formula; symmetry; theory; speed of sound (shear waves, polycrystal) [km s⁻¹]; Debye temperature from elastic constants [K]
PtRh4V3; #38; MACE-MPA-0 (machine-learned potential); 2.813; 389.3